Fe3NiB2 (space group Fmm2, orthorhombic) | TPSS | density of states within about 0.2 eV of the Fermi level 0.515 states/eV per atom | spin polarisation near the Fermi level -17.60 % | largest spin moment on one atom 2.243 μB
L12 Pt3Sn (space group Pm-3m) | DFT (r2SCAN) | density of states within about 0.2 eV of the Fermi level 0.275 states/eV per atom | mean Fermi velocity 3.241 10⁵ m/s
Cu3Co2Ni (space group P-3m1, trigonal) | DFT (PBE) | density of states within about 0.2 eV of the Fermi level 0.996 states/eV per atom | spin polarisation near the Fermi level -70.51 % | largest spin moment on one atom 1.507 μB
delta-WN (space group P-6m2, hexagonal), uniaxial strain ε = -1.6% along [1-100] | DFT-LDA | density of states within about 0.2 eV of the Fermi level 0.481 states/eV per atom | mean Fermi velocity 7.420 10⁵ m/s | energy relative to the unstrained cell 4.688 meV/atom | uniaxial stress, positive in tension -9.506 GPa
Zn2SnS3 (space group P-3m1, trigonal) | DFT (PBEsol) | density of states within about 0.2 eV of the Fermi level 0.100 states/eV per atom | shear modulus (Hill average) 34.24 GPa | Young's modulus (Hill average) 90.22 GPa | elastic constant C11 122.1 GPa | elastic constant C12 64.02 GPa | elastic constant C13 59.60 GPa
Mo3Ir (space group Pmm2, orthorhombic) | DFT (PBE) | density of states within about 0.2 eV of the Fermi level 1.060 states/eV per atom
TiSeTe, 2D sheet | DFT (PBEsol) | density of states within about 0.2 eV of the Fermi level 0.435 states/eV per atom
WNb2 (space group Fmmm), on the lattice of WMo2 | DFT (PBEsol) | density of states within about 0.2 eV of the Fermi level 0.731 states/eV per atom | mean Fermi velocity 6.755 10⁵ m/s
Ir3Co7 (space group P3m1, trigonal) | DFT (r2SCAN) | density of states within about 0.2 eV of the Fermi level 0.864 states/eV per atom | spin polarisation near the Fermi level -37.67 % | largest spin moment on one atom 2.027 μB
gamma′-Pt3Al | DFT-LDA | density of states within about 0.2 eV of the Fermi level 0.656 states/eV per atom | mean Fermi velocity 3.873 10⁵ m/s
TiTaRu2Si4 (space group P2/m, monoclinic) | vdW-DF-cx | density of states within about 0.2 eV of the Fermi level 0.521 states/eV per atom
Pt5InP (space group P4/mmm, tetragonal) | DFT (PBEsol) | density of states within about 0.2 eV of the Fermi level 0.194 states/eV per atom
Au3Ag (space group Pmmn, orthorhombic) | DFT (r2SCAN) | density of states within about 0.2 eV of the Fermi level 0.313 states/eV per atom
1T-PtTe2, +3% [0001] uniaxial strain, lateral dimensions fixed | r²SCAN+rVV10 | density of states within about 0.2 eV of the Fermi level 0.388 states/eV per atom | mean Fermi velocity 5.218 10⁵ m/s | energy relative to the unstrained cell 2.339 meV/atom | uniaxial stress, positive in tension 1.001 GPa
TaNbO4 (space group Cmmm), at 12 GPa | DFT (PBE) | density of states within about 0.2 eV of the Fermi level 0.449 states/eV per atom
Pd2NiZn (space group Pmm2) | DFT (PBEsol) | density of states within about 0.2 eV of the Fermi level 0.960 states/eV per atom | mean Fermi velocity 2.656 10⁵ m/s | spin polarisation near the Fermi level -37.11 % | largest spin moment on one atom 0.335 μB
Ti2WSi2Ge4 (space group C2, monoclinic), uniaxial strain ε = +1.6% along [010] | DFT-LDA | density of states within about 0.2 eV of the Fermi level 0.313 states/eV per atom
Pb2ZrNbO6 (space group P4/mmm, tetragonal), initial space group P4/mmm | DFT (PBEsol) | density of states within about 0.2 eV of the Fermi level 0.357 states/eV per atom
WTiSe3Te, 2D sheet | revPBE | density of states within about 0.2 eV of the Fermi level 0.544 states/eV per atom
211 MAX phase Nb2AlC, fixed Nb2GaC cell | DFT (PBE) | density of states within about 0.2 eV of the Fermi level 0.409 states/eV per atom
TiNbMo4 (space group P2/m, monoclinic) | LAK | density of states within about 0.2 eV of the Fermi level 0.770 states/eV per atom
W2CuPt (space group Pmm2, orthorhombic) | DFT (r2SCAN) | density of states within about 0.2 eV of the Fermi level 0.483 states/eV per atom | mean Fermi velocity 4.405 10⁵ m/s
ScVPSb (space group P6_3mc, hexagonal), 20 GPa | PW91 (remark: doubtful) | density of states within about 0.2 eV of the Fermi level 0.244 states/eV per atom
CdSiSeTe2 (space group R3m, rhombohedral), -1.2% equibiaxial strain in (0001) | rVV10 (remark: doubtful: the k-mesh, or the interpolation on it, may be too coarse) | density of states within about 0.2 eV of the Fermi level 0.455 states/eV per atom
Cu3Sn (space group P6_3/mmc, hexagonal) | LDA (VWN) | density of states within about 0.2 eV of the Fermi level 0.255 states/eV per atom
Nb3Se2S4, sheet | DFT (PBEsol) | density of states within about 0.2 eV of the Fermi level 0.883 states/eV per atom
PtPd3Ge4 (space group Pm, monoclinic) | DFT (PBEsol) | density of states within about 0.2 eV of the Fermi level 0.291 states/eV per atom
TaNbC (space group P2/m, monoclinic), (001) plane strained biaxially by +1%, remaining dimensions unchanged | DFT (PBEsol) | density of states within about 0.2 eV of the Fermi level 0.308 states/eV per atom | energy relative to the unstrained cell 4.576 meV/atom | mean in-plane stress, positive in tension 5.824 GPa
NbSeTe, sheet, -2% biaxial strain in its plane | DFT (PBEsol) | density of states within about 0.2 eV of the Fermi level 1.019 states/eV per atom | energy relative to the unstrained cell 8.662 meV/atom | mean in-plane stress, positive in tension -1.810 N/m
In2Te3, sheet, -2% biaxial strain in its plane | PBE+D2 | density of states within about 0.2 eV of the Fermi level 0.392 states/eV per atom
ordered Hf0.5Zr0.5 (space group P-6m2, hexagonal) | DFT (PBEsol) | density of states within about 0.2 eV of the Fermi level 0.901 states/eV per atom | mean Fermi velocity 3.205 10⁵ m/s
Ni2AgIn3 (space group Cmmm, orthorhombic) | DFT (PBEsol) | density of states within about 0.2 eV of the Fermi level 0.508 states/eV per atom